{"formula": "substrate-free ZrO2 film 6 cation layers thick, cut parallel to the (001) plane of the antipolar Pbca crystal", "case": "indexed on a 10.1 × 5.3 × 5.1 Å cell, bare, doped with 1 Sr for Zr and 1 O vacancy per 53 Å² cell, dopants in the outermost cation layer", "xc": "r2SCAN+rVV10", "remark": "not checked against measurements", "⟨ECoN⟩ of Sr": 3.9, "average nearest-neighbor bond length of Sr [Å]": 2.446, "mean QTAIM charge of Sr [e]": 1.66, "minimum Sr–oxygen vacancy separation [Å]": 2.28, "mean change in the vectors of bonds distant from the dopant sites [Å]": 0.03}
{"formula": "anatase TiO2 (101) (bulk I41/amd, free-standing slab, 6 cation layers)", "case": "2×1 cell, bare, doped with 1 Sr for Ti and 1 O vacancy per 39 Å² cell, dopants in the second cation layer", "xc": "r2SCAN+rVV10", "remark": "not checked against measurements", "⟨ECoN⟩ of Sr": 6.4, "average nearest-neighbor bond length of Sr [Å]": 2.558, "mean QTAIM charge of Sr [e]": 1.67, "minimum Sr–oxygen vacancy separation [Å]": 0.62, "mean change in the vectors of bonds distant from the dopant sites [Å]": 0.01}